HfZrO<sub>4</sub> (hafnium zirconate) (Pc), hydrogen–gallium defect pair (H<sub>i</sub>–Ga<sub>Hf</sub>), polar orthorhombic phase, Hf and Zr in alternate (001) planes, charge -1, spin 1/2, about C1 symmetry, nucleus: Zr with 7 O at 2.03 to 2.28 Å, 3.28 Å from the atom with the most spin by DD-PBE0 on HSE06 geometries (remark: this charge is never the stable one; the isotropic part is numerically unsure by about 3 MHz; the isotropic part lacks core polarization) → isotropic component of the ⁹¹Zr hyperfine tensor -2.82 MHz
o-hafnium dioxide (Pca2<sub>1</sub>), zirconium-on-hafnium substitution (Zr<sub>Hf</sub>), charge -1, spin 1/2, about C1 symmetry, nucleus: Zr with 7 O at 2.10 to 2.29 Å, part of the defect and with the most spin by r2SCAN on HSE06 geometries (remark: hardly checked against measurements for such a metal; much of the isotropic part may be the PAW potential's error; the isotropic part is numerically unsure by about 3 MHz; the electron may be partly the host's own; the orbital term is left out, and may be large; the isotropic part lacks core polarization; in a test radical the isotropic part was over 25% off the all-electron value) → isotropic component of the ⁹¹Zr hyperfine tensor 63.2 MHz
monoclinic zirconium oxide, manganese-on-zirconium substitution (Mn<sub>Zr</sub>), charge -2, spin 5/2, about C1 symmetry, nucleus: Zr with 7 O at 1.97 to 2.33 Å, 3.85 Å from the atom with the most spin by DD-PBE0 on HSE06 geometries (remark: hardly checked against measurements for such a metal; the isotropic part is numerically unsure by about 3 MHz; the isotropic part lacks core polarization) → isotropic component of the ⁹¹Zr hyperfine tensor -1.22 MHz
ZrSiO4 (I41/amd), N on O's site next to N on O's site, charge -1, spin 1/2, about C1 symmetry, nucleus: Zr with 7 O at 2.13 to 2.30 Å and 1 N at 2.16 Å, 2.16 Å from the atom with the most spin by r2SCAN on HSE06 geometries (remark: this charge is never the stable one; the isotropic part is numerically unsure by about 3 MHz; the isotropic part lacks core polarization; in a test radical the isotropic part was over 25% off the all-electron value) → isotropic component of the ⁹¹Zr hyperfine tensor 13.6 MHz